Simulation summary

Task: estimate the HSE06 on r2SCAN geometries result for an O atom (bonded to 3 In and 1 Ga; 2.94 Å from the defect) at interstitial H (charge -1; as a hydroxyl; nearest metals In at 2.4 Å, Zn at 2.5 Å, Ga at 2.6 Å, Zn at 2.9 Å and In at 3.0 Å) in InGaZnO4 in the amorphous state (remark: such values missed their lab check; a learned potential made the glass; the structure isn't a minimum in HSE06; it may ionize in a larger cell; metals trap two of the electrons, and in HSE06 such forms are almost never as stable as charge +1).
Answer: ¹⁷O C_Q 3.96 MHz

Task: estimate the HISS result for oxygen vacancy in amorphous In–Ga–Zn–O (In:Ga:Zn = 3:1:2) (mean over sites, Fermi level at the conduction band minimum, against ½O2) (remark: a learned potential made the glass; not checked against measurements; some of its traps are shallow in r2SCAN, and may ionise in a larger cell).
Answer: defect formation energy, q = 0 3.72 eV

Task: estimate the binary-encounter-Bethe (BEB) theory on Hartree-Fock orbitals with an ωB97M-V threshold result for gaseous ZnCl(OtBu) (name: (tert-butoxo)chlorozinc) (remark: not checked against measurements).
Answer: 10 eV total electron ionisation (EI) cross-section 0.0303 Å², 12 eV total electron ionisation (EI) cross-section 0.260 Å², 15 eV total electron ionisation (EI) cross-section 1.59 Å², 20 eV total electron ionisation (EI) cross-section 5.25 Å², 30 eV total electron ionisation (EI) cross-section 10.8 Å² and 50 eV total electron ionisation (EI) cross-section 15.8 Å²

Task: estimate the r2SCAN+rVV10 result for NH2 adsorbed on fluorinated α-Al2O3(0001), with 15.3 bridging F per nm² (coverage 0.73 per nm², intact).
Answer: minimum non-bonding separation of adsorbate N from surface Al 3.31 Å and largest-magnitude change in N-H bond length on adsorption (signed) 0.001 Å

Task: estimate the one-shot HSE06 on r2SCAN+rVV10 orbitals and geometries result for a free-standing (110) film of 10 cation layers cut from zinc blende (F-43m) GaN (indexed on a 4.5 × 4.5 × 4.5 Å cell, bare) (remark: this method missed its lab check; the k-mesh can miss a band edge).
Answer: ionization energy from the bulk VBM averaged over both surfaces 6.68 eV

Q: What does RPBE on rescaled rev-vdW-DF2 geometries give for Al-terminated Al3Ti(110) with one Al atom in the surface plane replaced by Ni (remark: the same calculation in rev-vdW-DF2 missed its lab check on pure metals)?
A: The energy change on replacing one Al with Ni (solid Al and ferromagnetic solid Ni reservoirs) is 0.45 eV and the ΔE_seg (this site minus the equivalent site at 5.4 Å depth) is 0.05 eV.

Task: estimate the r2SCAN+rVV10 result for a C atom (in C4H10Al; bonded to 2 H, C and Al; C-C 1.54 Å, C-Al 1.97 Å) of the adsorbed product of the step O-H* + AlEt3 → O-AlEt2* + C2H6 on α-cristobalite SiO2(101) surface with 4.9 single silanol groups per nm² (coverage 0.61 per nm²) (remark: the product may have lower forms).
Answer: bond distance R(C–H) 1.10 Å and Δz above the uppermost heavy atom of the adsorbate-free surface 1.7 Å

Q: What does HSE06 at r2SCAN's lattice give for the H_{i}-Al_{Hf} complex in baddeleyite-type hafnium dioxide (charge 0, C1 symmetry, local vibrational mode: the 2nd highest of 2, a bend or wag of H across its bond to O)?
A: The harmonic frequency is 977 1/cm.

Q: What does RPBE on rescaled rev-vdW-DF2 geometries give for F absorbed interstitially just beneath the IrAl(110) surface with Al/Ir termination (2.0 F atoms/nm², most stable site up to 2.15 Å deep) (remark: the same calculation in rev-vdW-DF2 missed its lab check on pure metals; a whole plane shifted sideways, so it may depend on the slab's size)?
A: The fluorine incorporation energy for μ_F = E(HF) − ½ E(H2) (gas-phase references, negative if exothermic) is 4.30 eV.

Task: estimate the ωB97M-V//ωB97X-D3(BJ) result for gaseous SnCl3(OSiH3) (name: trichloro(siloxo)tin) (remark: not checked against measurements).
Answer: first vertical ionization energy 11.36 eV, vertical electron affinity (VEA) 1.03 eV, EA_ad 2.41 eV and vertical detachment energy of the anion 3.79 eV

Task: estimate the HSE06 on r2SCAN geometries result for the O atom (of those within 4 Å) whose 1s level changes most at interstitial H (charge -1) in amorphous In-Ga-Zn oxide (In:Ga:Zn = 1:1:2) (remark: such values missed their lab check; a learned potential made the glass; some sites include a lasting rearrangement of the glass; most sites probably have a lower form).
Answer: ¹⁷O NMR quadrupolar coupling magnitude abs(C_Q), averaged over 21 sites 3.14 MHz, min abs(C_Q) of ¹⁷O over 21 sites 1.16 MHz, maximum magnitude of the ¹⁷O quadrupolar coupling constant C_Q over 21 sites 5.01 MHz, ¹⁷O C_Q magnitude std. dev. (1σ, 21 sites) 0.95 MHz, unsigned ¹⁷O QCC (C_Q), avg. of the 5 O(2 In, 2 Zn) sites 2.70 MHz and size of the quadrupole coupling C_Q of ¹⁷O (mean over the 4 sites where it's bonded to 1 In, 1 Ga and 2 Zn) 3.10 MHz

Q: What does DFT-r2SCAN give for InGaZnO4 (R3m) doped with titanium to 7.7×10²⁰ atoms/cm³ (6.25% of the gallium sites) (crystal with Ga and Zn in separate layers, periodic array of neutral dopants, at the undoped r2SCAN lattice, no spin-orbit coupling) (remark: not checked against measurements)?
A: The Fermi energy E_F above the conduction-band minimum (CBM) is 0.965 eV.

Task: estimate the ωB97X-D3(BJ) result for gaseous MoCl5(AsH3)⁻ (triplet, anion of: (arsine)pentachloromolybdenum).
Answer: minimum center–ligand bond length r(Mo–Cl) 2.287 Å, maximum Mo–Cl distance (central atom to ligand) 2.391 Å, internuclear separation R(Mo–As) 2.613 Å, θ_min(As–Mo–Cl) 75 deg, ∠(As–Mo–Cl)_max 175 deg and smallest Cl–Mo–Cl bond angle 88 deg

Q: What does PBE0-D3(BJ)//ωB97X-D3(BJ) give for the gas-phase dissociation ZrCpH → ZrH + Cp (remark: not checked against measurements; a ground state's spin is unsure)?
A: The energy required to break the bond at T = 0 K is 4.63 eV.

Q: What does rev-vdW-DF2 give for the reaction Mo(CH2CHCH2)Cp(CO)2* → Mo(cyclo[CCHCHCHCH])(CH2CHCH2)(CO)2* + H* on Mo(110) precovered with 11.4 H per nm² (1.75 nm² cell) (remark: this method missed its lab check on clean surfaces' barriers)?
A: The E_a,app (from the gas-phase reactant) is -1.60 eV and the coverage-induced shift of the transition-state energy from its clean-surface value, both relative to the gas phase is 2.62 eV.

Q: What does optB88-vdW//rev-vdW-DF2 give for MoI adsorbed on Si-terminated Mo3Si(110) (remark: the same calculation in rev-vdW-DF2 missed its lab check)?
A: The E_form (ref. Mo(s), HI(g), H2(g)) is -1.04 eV.

Task: estimate the HSE06 on r2SCAN geometries result for an O atom (bonded to 1 In and 2 Ga; 3.73 Å from the defect) at interstitial H (charge -1; as H on metal; nearest metals Ga at 1.5 Å, Ga at 2.8 Å, Ga at 3.1 Å, Ga at 3.3 Å and In at 3.4 Å) in In-Ga-O in the amorphous phase (In:Ga at. ratio 1:5) (remark: such values missed their lab check; a learned potential made the glass; usually not the lowest form at this charge).
Answer: ¹⁷O C_Q 6.55 MHz

Q: What does PBEsol ΔSCF on r2SCAN+rVV10 geometries give for a C atom (bonded to H and 2 N) of intact adsorbed imidazole on (2×2)-O_hcp/Ru(0001) at θ_O = 0.25 (coverage 0.99 per nm²) (remark: its lab check passed, but had no case like this)?
A: The binding energy of the C 1s photoemission line (zero at the Fermi level, calibrated using one measured line) is 285.96 eV.

Q: What does DFT-r2SCAN give for an O atom (neighbours Zn at 1.91 Å (which has 4 O), Zn at 1.99 Å (3 O), In at 2.10 Å (6 O), Zn at 2.13 Å (5 O); 2.97 Å from the defect) at interstitial H (charge -1; as H on metal; nearest metals Zn at 1.6 Å, Zn at 1.7 Å, Ga at 2.8 Å, Zn at 3.3 Å and Ga at 3.3 Å) in In-Ga-Zn oxide (amorphous, 2:1:2 metal atomic ratio) (remark: such values missed their lab check; a learned potential made the glass; usually not the lowest form at this charge)?
A: The ¹⁷O C_Q is -2.40 MHz and the asymmetry η_Q of the quadrupole coupling tensor is 0.60.

Task: estimate the harmonic transition-state theory on rev-vdW-DF2 result for the dissociation of Al(N(CH3)2)Br* into Al(N(CH3)2)* and Br* on Al/Sc-terminated Al3Sc(111) (remark: this method missed its lab check on barriers).
Answer: log10 of the rate constant of the forward reaction in s⁻¹ at 200 °C 9.7, log10 of the rate constant of the forward reaction in s⁻¹ at 300 °C 10.4, log10 of the rate constant of the forward reaction in s⁻¹ at 400 °C 10.9 and log10(k_rev/s⁻¹) at 300 °C, per site at unit coverages 10.8

Task: estimate the ωB97M-V//ωB97X-D3(BJ) result for the electron-induced fragmentation of a free Ba(OH) molecule into a singly charged barium cation, neutral OH and 2 outgoing electrons (remark: not checked against measurements).
Answer: reaction threshold energy from thermochemistry at 0 K 9.64 eV

Q: What does PBE0-D3(BJ)//ωB97X-D3(BJ) give for the gas-phase dissociative electron attachment e⁻ + GeF4(SMe2) → GeF4⁻ + Me2S (remark: not checked against measurements)?
A: The reaction threshold energy from thermochemistry at 0 K is -0.98 eV.

Task: estimate the DFT-PBEsol result for the Ca vacancy on Ca/Si-terminated R-3m CaSi2(10-11) (ideal cut, lowest-energy termination) (remark: not checked against measurements; this ideal face wouldn't be stable in equilibrium).
Answer: effective formation energy (stoichiometric bulk reference, 300 °C) 0.23 eV

Task: estimate the optB88-vdW//rev-vdW-DF2 result for the H-transfer step from adsorbed CHCHCH to the Rh(211) surface, CHCHCH* → CHCHC* + H* (remark: not checked against measurements).
Answer: Δ_rE for separately adsorbed species -0.47 eV